HSE06 (partly with r2SCAN force constants) + T-matrix and Boltzmann transport run on cubic boron monoarsenide (F4̄3m), beryllium replacing boron, charge -1, no free-carrier scattering, 1e20 defects/cm³ (remark: the same calculation in r2SCAN missed its lab check on dopants that give free carriers) finished: lattice thermal conductivity κL at 300 K for a boundary mean free path of 20 nm = 22.2 W/m-K, lattice thermal conductivity κL at 300 K for a boundary mean free path of 100 nm = 74.4 W/m-K, lattice thermal conductivity κL at 300 K for a boundary mean free path of 1000 nm = 196 W/m-K
PBEsol run on cobalt metal (Fm3̄m), substitutional gold atom (remark: the same calculation in RPBE missed its lab check) finished: V_rel = 7.0 Å^3, slope of the defect formation energy versus biaxial strain in the (111) plane (tensile positive) = -151 meV/%, ∂E_form/∂ε for [100] uniaxial loading with free lateral relaxation, tensile strain positive = -28 meV/%